Simulation summary

scandium chromite [P2$_1$3, No. 198]
functional: r2SCAN+U
n-type DOS effective mass: 10 m₀
conduction band effective density of states N$_c$ at room temperature: 8.5e+20 cm^-3
gap to the next-higher conduction band in the same spin channel: 0.01 eV
hole effective mass m$_h$*: 10 m₀
hole DOS mass m$_{dh}$: 13 m₀
300 K effective density of valence-band states N$_V$: 1.2e+21 cm^-3

GeTaY [I4/mmm, No. 139]
functional: DFT-r2SCAN
cell volume per atom: 21.1 A^3/atom

Sc3MgC [P63/mmc]
functional: DFT-r2SCAN
absorptive part of the interband relative permittivity at 3 eV: 9.8
absorptive part of the interband relative permittivity at 5 eV: 6.7

BBa$_2$GaPd$_6$ [R$\bar{3}$m, No. 166]
functional: DFT-r2SCAN
ρλ product along the least favorable axis: 26.3 ×10⁻¹⁶ Ω m²

S$_8$Tb$_3$Tl$_4$Tm [R$\bar{3}$m, No. 166]
functional: r2SCAN+rVV10 shifted to the HSE06 gap
index of refraction at 589 nm for light polarized perpendicular to the c-axis: 2.73
n$_c$(589 nm): 2.83

Ba$_2$NNbO$_3$ [Cmcm, No. 63]
functional: DFT-r2SCAN
n-type DOS effective mass: 1.1 m₀
conduction band effective density of states N$_c$ at room temperature: 3.1e+19 cm^-3
E$_{CB2}$ − E$_{CB1}$: 1.05 eV
hole effective mass m$_h$*: 0.54 m₀
hole DOS mass m$_{dh}$: 1.7 m₀
300 K effective density of valence-band states N$_V$: 5.6e+19 cm^-3

Cu$_5$Zn$_{12}$Zr$_2$ [R$\bar{3}$m, No. 166]
functional: DFT-r2SCAN
450 nm reflectance: 41 %
550 nm reflectance: 53 %
633 nm reflectance: 59 %
650 nm reflectance: 61 %

Co$_2$HfMg [Fm$\bar{3}$m, No. 225]
functional: DFT-r2SCAN
theoretical E$_g$ (with SOC): 0.00 eV